rhombohedral GdInPo2 (R-3m, rhombohedral)
functional: r2SCAN+rVV10 shifted to the HSE06 gap
ordinary index no at 589 nm (E ⊥ c): 4.63
refractive index along the c axis at 589 nm: 4.68

K3Y3ZrSe8 (R-3m)
functional: r2SCAN+rVV10 shifted to the HSE06 gap
ordinary index no at 589 nm (E ⊥ c): 2.68
refractive index along the c axis at 589 nm: 2.37

Cs2SrU3Se8 (R3m)
functional: r2SCAN+rVV10 shifted to the HSE06 gap
ordinary index no at 589 nm (E ⊥ c): 2.74
refractive index along the c axis at 589 nm: 1.98

Na3Er3ZrS8 (R-3m)
functional: r2SCAN shifted to the HSE06 gap
ordinary index no at 589 nm (E ⊥ c): 2.51
refractive index along the c axis at 589 nm: 2.28

orthorhombic NaFe3O5 (Pnnm, orthorhombic)
functional: r2SCAN+U shifted to the HSE06 gap
index of refraction along a at a wavelength of 589 nm: 2.39
RI at 589 nm (along b): 2.24
refractive index along the c axis at 589 nm: 2.30

RbCaScBr6 (P-31c)
functional: r2SCAN+rVV10 shifted to the HSE06 gap
ordinary index no at 589 nm (E ⊥ c): 1.78
refractive index along the c axis at 589 nm: 1.77

monoclinic KH2PO4 (Cc, monoclinic)
functional: r2SCAN shifted to the HSE06 gap
principal refractive index at 589 nm (8° from a): 1.51
n(589 nm) nearly ⊥ ab: 1.51
RI at 589 nm (along b): 1.53
measured: KH2PO4 (KDP, I-42d): refractive index = 1.5074 (single crystal, at 633 nm, in the basal plane)

tetragonal Fr3MnH5 (I4/mcm, tetragonal)
functional: r2SCAN+rVV10 shifted to the HSE06 gap
ordinary index no at 589 nm (E ⊥ c): 1.90
refractive index along the c axis at 589 nm: 1.92

C4H4CuO6 (P21212)
functional: r2SCAN+rVV10 shifted to the HSE06 gap
index of refraction along a at a wavelength of 589 nm: 1.64
RI at 589 nm (along b): 1.64
refractive index along the c axis at 589 nm: 1.82

monoclinic MgTi14O25 (C2/c, monoclinic)
functional: r2SCAN+U shifted to the HSE06 gap
principal refractive index at 589 nm (7° from a): 1.71
n(589 nm) nearly ⊥ ab: 2.03
RI at 589 nm (along b): 2.26

monoclinic Sr2AsN2 (C2/m, monoclinic)
functional: r2SCAN shifted to the HSE06 gap
RI at 589 nm (along b): 2.25
refractive index at 589 nm at 10° to the c axis: 3.10
589 nm index of refraction with vibration direction approximately normal to (100): 3.75

rhombohedral Na3MoO3F3 (R3, rhombohedral)
functional: r2SCAN shifted to the HSE06 gap
ordinary index no at 589 nm (E ⊥ c): 1.78
refractive index along the c axis at 589 nm: 1.58

orthorhombic Rb2GaAlS4 (Fddd, orthorhombic)
functional: r2SCAN+rVV10 shifted to the HSE06 gap
index of refraction along a at a wavelength of 589 nm: 2.05
RI at 589 nm (along b): 1.97
refractive index along the c axis at 589 nm: 1.95

triclinic C14H15AlBCl4NO2 (P-1, triclinic)
functional: r2SCAN+rVV10 shifted to the HSE06 gap
principal refractive index at 589 nm (34° from b): 1.57
principal refractive index at 589 nm (27° from a): 1.80
refractive index at 589 nm at 34° to the c axis: 1.91

trigonal CuMn2O6 (P-31m, trigonal)
functional: r2SCAN+U+rVV10 shifted to the HSE06 gap
ordinary index no at 589 nm (E ⊥ c): 3.82
refractive index along the c axis at 589 nm: 2.58

monoclinic C13H11N (P2_1, monoclinic)
functional: r2SCAN+rVV10 shifted to the HSE06 gap
principal refractive index at 589 nm (28° from a): 1.70
RI at 589 nm (along b): 1.95
refractive index at 589 nm at 44° to the c axis: 2.18

orthorhombic LaBiSe3 (Pnma, orthorhombic)
functional: r2SCAN+rVV10 shifted to the HSE06 gap
index of refraction along a at a wavelength of 589 nm: 4.34
RI at 589 nm (along b): 4.16
refractive index along the c axis at 589 nm: 4.33

NiRhNbO6 (P42nm)
functional: r2SCAN+U shifted to the HSE06 gap
ordinary index no at 589 nm (E ⊥ c): 2.60
refractive index along the c axis at 589 nm: 3.15

triclinic C30H26F8S2 (P-1, triclinic)
functional: r2SCAN+rVV10 shifted to the HSE06 gap
principal refractive index at 589 nm (43° from a): 1.56
principal refractive index at 589 nm (38° from b): 1.98
principal refractive index at 589 nm (52° from b): 2.18

tetragonal Ga4Sb3As (I-42m, tetragonal)
functional: r2SCAN+rVV10 shifted to the HSE06 gap
ordinary index no at 589 nm (E ⊥ c): 4.74
refractive index along the c axis at 589 nm: 4.73

rhombohedral MgHgS2 (R-3m, rhombohedral)
functional: r2SCAN shifted to the HSE06 gap
ordinary index no at 589 nm (E ⊥ c): 2.12
refractive index along the c axis at 589 nm: 3.02

triclinic C14H38N4NiO10 (P-1, triclinic)
functional: r2SCAN+rVV10 shifted to the HSE06 gap
refractive index along a* (λ = 589 nm): 1.53
refractive index n for 589 nm light polarised nearly perpendicular to (010): 1.61
refractive index at 589 nm at 4° to the c axis: 1.66

tetragonal CeTaO4 (I4_1/a, tetragonal)
functional: r2SCAN+U shifted to the HSE06 gap
ordinary index no at 589 nm (E ⊥ c): 2.00
refractive index along the c axis at 589 nm: 1.97

monoclinic RbBaPSe4 (P2_1/m, monoclinic)
functional: r2SCAN+rVV10 shifted to the HSE06 gap
refractive index at 589 nm at 47° to the c axis: 2.28
principal refractive index at 589 nm (29° from a): 2.34
RI at 589 nm (along b): 2.39